DFT-LDA gives orthorhombic perovskite potassium niobate a computed smallest direct gap of 2.539 eV.

r2SCAN+D3(BJ) predicts that AuCu5I6 in P3m1 has a computed smallest direct gap of 1.264 eV.